Computed values

Calculations on Cd6 Zn1 in R-3, no. 148 with DFT-LDA (remark: doubtful) yield a density of electronic states g(E) within roughly 0.2 eV on either side of the Fermi level of 0.382 states/eV per atom.